Simulation summary

Task: estimate the rev-vdW-DF2 on r2SCAN+rVV10 geometries result for the reaction Si-O + NH3 → Si-NH2 + H-O of one molecule with one Si-O bond in a-SiOₓ (x = 1.75, Si₄₀O₇₀ model) (at one 1.61 Å bond picked as typical, with the attacked Si bonded to 4 O, and the leaving O to 2 Si at an angle of 142° to the bond) (remark: the same calculation in r2SCAN+rVV10 missed its lab check on reaction energies; the glass is a bond-switching model).
Answer: reaction energy relative to the gas-phase molecule and the pristine glass (negative = exothermic) 1.23 eV

Q: What does B3LYP-D4/C-PCM give for the transition state in the aqueous oxidation of the Si-H bond of Si(SiH3)3-H (a cluster model of silicon) by H2O2 with HF (3 further explicit waters, etchant at 1 mol/L, its parts already together, one-step oxidation; at this point: Si-O forms, H-O forms, Si-H breaks, O-O breaks and 4 H transfers)?
A: The Si(central)–H(leaving) bond length is 1.602 Å, the magnitude of the imaginary frequency ν‡ is 928 1/cm, the d(Si–O) of the forming bond is 2.898 Å and the angle between the incoming and leaving groups at the reaction center is 10 deg.